Calculated properties

formula, symmetry, case, theory, remark, result
α-Al2O3, "R-3c, No. 167", "Ca–C defect pair (Ca_Al–C_Al), charge -1, spin 1/2, about C1 symmetry, nucleus: O with 1 C at 1.34 Å, 2 Al at 1.89 to 2.10 Å and 1 Ca at 2.11 Å, 1.34 Å from the atom with the most spin", DD-PBE0 on HSE06 geometries, -, a_iso(¹⁷O) -41.4 MHz; ¹⁷O anisotropic HFCC A_aniso (A∥ = A_iso + 2A_aniso) -13.7 MHz; ¹⁷O CQ -8.91 MHz; atomic spin population (Voronoi partitioning) 0.069 electrons
a-In–Ga–Zn–O with cation ratio In:Ga:Zn = 10:1:1, -, "O atom (bonded to 4 In; 3.83 Å from the defect) at an O vacancy holding one H (charge -1; as H on metal; the missing O was bonded to 3 In and 1 Ga; nearest metals In at 1.8 Å, Ga at 1.9 Å, In at 2.4 Å, In at 2.8 Å and In at 3.4 Å)", HSE06 on r2SCAN geometries, "such values missed their lab check; a learned potential made the glass; it may ionize in a larger cell; metals trap two of the electrons, and in HSE06 such forms are almost never as stable as charge +1", electric quadrupole coupling constant C_Q of the O-17 nucleus 3.78 MHz
H3O⁺-assisted hydrolysis of Ge(OH)3–OGe(OH)3 (a cluster mimicking GeO2) at the Ge–O bond in water, -, "no further explicit waters, etchant at 1 mol/L, associative path", ωB97M-V/SMD//B3LYP-D4, this method missed its lab check; the change with temperature is unreliable; with so few waters the barrier may be far off, Gibbs free energy of activation ΔG‡ at 80 °C for the greatest climb from the reactants or any previously reached minimum 56.9 kJ mol⁻¹; decadic logarithm of the Eyring–Polanyi rate per bond in s⁻¹ at 80 °C with etchant at 1 mol dm⁻³ 4.4; Gibbs free energy of activation ΔG‡ at 160 °C for the greatest climb from the reactants or any previously reached minimum 57.4 kJ mol⁻¹; decadic logarithm of the Eyring–Polanyi rate per bond in s⁻¹ at 160 °C with etchant at 1 mol dm⁻³ 6.0
the reaction Ir(acac)(CO)2* + O* → Ir(CH3C(O)CHC(CH2)O)(CO)2* + OH* on Ir(100), -, acac: acetylacetonate, harmonic transition-state theory on RPBE//rev-vdW-DF2, no saddle was found on the path, "log10(kf/s⁻¹) at 200 °C, per site at unit coverages 3.7; log10(kf/s⁻¹) at 300 °C, per site at unit coverages 5.2; log10(kf/s⁻¹) at 400 °C, per site at unit coverages 6.3; log10 kb (s⁻¹ per site, unit coverages) at 300 °C -0.7"
bare RuAl(110), -, "ordered monolayer of the sulfonic acid C10H5F17O3S (R-SO3H → RSO3* + ½ H2, R = 1H,1H,2H,2H-perfluorodecyl), 2.66 molecules per nm², 1 per cell", optB88-vdW on rev-vdW-DF2 geometries, not checked against measurements; r2SCAN+rVV10's magnetism here may be an artefact, "ΔE_rxn per molecule (vs uncoated surface + gas, negative if favourable) -2.86 eV"
amorphous La2Si2O7 with one added Ni atom, -, "+2 charge state, Fermi level at the middle of the gap, averaged over supercells using the most stable site in each", DFT-r2SCAN, not checked against measurements; a learned potential made the glass; the glass settled further in some cells, E_sol vs. bulk Ni 1.15 eV; solution energy with a gas-phase Ni atom as reference -3.44 eV
CH3CH2OH(ads) → CH3CH2O(ads) + H(ads) on Mo(110) at a N(CH3)2 precoverage of 4.5 nm⁻², -, simulation cell of 1.12 nm² in the surface plane, rev-vdW-DF2, "not checked against measurements; the layer rearranges into a higher form than its reference, and a lower one may exist", reaction energy at infinite separation of the adsorbed species -1.60 eV
perfect crystal of fluorite CoSi2, -, "tensile test along the (111) normal at 0 K with fixed in-plane lattice parameters and no shear, slip prevented by using the smallest cell, tension taken as positive", DFT-r2SCAN, not fully relaxed, normal stress at 48% strain 16.4 GPa
clean Co(0001) surface, -, "O atom (bonded to 2 H, and to Co of the surface) of intact adsorbed H2O, at a coverage of 1.19/nm²", r2SCAN+rVV10, -, internuclear distance of the oxygen-hydrogen bond 0.97 Å; r(O_ads–Co_surf) 2.17 Å; z coordinate relative to the highest non-hydrogen atom of the slab without adsorbate 2.3 Å
clean h-La2O3(0001), -, "reaction LaCl3(PMe3)* + 3 H* (on O) → La vacancy holding 3 H + LaCl3(PMe3)(g) at a top La atom (originally bonded to 6 O), lateral cell area of 1.20 nm²", HSE06-D3(BJ)//r2SCAN+rVV10, not checked against measurements; a state may be metastable, desorption energy (E_des) of the etch product 5.17 eV
amorphous In-Ga-O with In:Ga = 1:1, -, "O atom (bonded to 1 In and 2 Ga; 3.07 Å from the defect) at interstitial H (charge -1; as H on metal; nearest metals In at 1.7 Å, Ga at 2.7 Å, In at 2.8 Å, Ga at 2.8 Å and Ga at 3.4 Å)", DFT-r2SCAN, such values missed their lab check; a learned potential made the glass; usually not the lowest form at this charge, electric quadrupole coupling constant C_Q of the O-17 nucleus 5.52 MHz; asymmetry ηQ of the quadrupole coupling tensor 0.40
β-SiC, -, "Te–vacancy pair moving on the Si sublattice, path: the lowest for long-range travel, charge +1", DD-r2SCAN, not checked against measurements, migration barrier 5.77 eV